Computed values

tetragonal V5Se4 in I4/m, Si_{V} defect (12-fold site), dopant: Si, 20%
functional: mTASK
density of states within about 0.4 eV of the Fermi level: 0.547 states/eV per atom

tetragonal MoRh2Co in I4/mmm, (100) slab, d_slab = 5.6 Å
functional: DFT-HSE06
work function: 4.54 eV

orthorhombic ordered Sc0.5In0.5N in Pmc2_1
functional: DFT (LDA)
calculated band gap: 1.72 eV

orthorhombic Sr3As2 in Immm
functional: DFT-HSE06
mean electron mass: 0.20 m_e

tetragonal RuAl2 in I4/mmm, Nb_{Al} defect, substituted fraction x = 1/18
functional: DFT (LDA)
remark: doubtful
substitution energy: 1.77 eV

YScPt in P-62m
functional: DFT-r2SCAN
energy of formation: -1.05 eV/atom

orthorhombic LaNiGe2 in Cmcm, (001) slab, d_slab = 6.3 Å
functional: DFT-HSE06
density of states within about 0.2 eV of the Fermi level: 0.544 states/eV per atom

tetragonal U2Ir2Sn in P4/mbm, (100) slab, d_slab = 3.8 Å
functional: DFT-r2SCAN
remark: doubtful: it includes the strain energy of another functional's geometry
surface energy: 1.65 J/m2

monoclinic Ba2SrReO6 in C2/m, (010) slab, d_slab = 8.9 Å
functional: DFT-PBEsol
surface energy: 0.90 J/m2

monoclinic Ga5Al7 in C2/m, V_{Al}[0] defect (next to 8 Al and 4 Ga), in the aluminum-rich limit, using a cell of 36 atoms
functional: DFT (LDA)
remark: doubtful: it includes the strain energy of another functional's geometry
defect formation energy: 0.22 eV

LaYInGa, (110) film, ~8 Å thick, outermost In replaced by Tl
functional: HISS+SOC
work function: 3.51 eV

orthorhombic CaSn2O4 in Imma
functional: DFT-r2SCAN
lattice constant a: 6.242 Å
lattice constant b: 7.549 Å
lattice constant c: 9.139 Å

rhombohedral MgLa2NbO6 in R-3, (11-20) slab, d_slab = 11.4 Å
functional: DFT-PBEsol
electron affinity: 3.09 eV

rhombohedral GeSc2Te4 in R3m, P_{Te} defect (site 1 of 4), dopant: P, 25%
functional: DFT (LDA)
density of states within about 0.4 eV of the Fermi level: 0.288 states/eV per atom

tetragonal LiSr2RuO6 in I4/m, (100) slab, d_slab = 10.9 Å
functional: DFT-r2SCAN
density of states within about 0.2 eV of the Fermi level: 0.332 states/eV per atom
spin polarisation near the Fermi level: 99.98 %
largest spin moment on one atom: 1.089 μB

monoclinic Al6PAs4Sb in Pm, Se_{Sb} defect, substituted fraction x = 1/4
functional: AM05
remark: doubtful: it includes the strain energy of another functional's geometry
substitution energy: -0.71 eV

monoclinic MgY2HfO6 in P2_1/c, V_{Mg}[0] defect, 40-atom simulation cell
functional: HLE16
net spin moment of the cell: 2 μB
largest spin moment on one atom: 0.317 μB

rhombohedral Sr2AsCl in R-3m, (11-20) slab, d_slab = 4.5 Å
functional: HISS
remark: doubtful: it includes the strain energy of another functional's geometry
surface energy: 0.61 J/m2

ZrTiAs2TeSe in Imm2
functional: r²SCAN+rVV10
density of states within about 0.4 eV of the Fermi level: 0.207 states/eV per atom

CaPdIn2, (001) film, roughly 8 angstroms thick
functional: r²SCAN-L
calculated band gap: 0.00 eV

orthorhombic La2YRhPd2Sn3 in Amm2, (010) slab, d_slab = 13.1 Å
functional: BEEF-vdW
density of states within about 0.2 eV of the Fermi level: 0.590 states/eV per atom

TiGeTe6 in C2/m
functional: optB86b-vdW
calculated band gap: 0.28 eV

trigonal ordered In0.75Ga0.25P0.25As0.75 in P3m1, (11-20) slab, d_slab = 8.4 Å
functional: r²SCAN+D4
ionization energy: 5.41 eV

Rh2Al3 in P-3m1, (0001) surface, 10.2 Å film
functional: DFT-r2SCAN
work function: 4.56 eV